Calculated properties

Within TM, Au₂ZnCl₄ (gold zinc chloride) in I-4 (remark: doubtful: it relaxed to a cell whose proportions differ from the given one's by over 8%) is found to have a hole effective mass (harmonic mean over directions) of 2.580 m_0.
Within HSE06 hybrid DFT, BaInSnH (barium indium tin hydride) in P3m1 is found to have a V/N of 27 Å³/atom.